First-principles data

At the r2SCAN with semicore states level, an O atom (bonded to 1 In and 2 Ga at 1.84 to 2.18 Å) in amorphous InGaZnO₄ generated with a cooling rate of 3 K/ps (pristine, quenched model 3) (remark: such values missed their lab check; a learned potential made the glass) shows a C_Q(¹⁷O) of 5.48 MHz.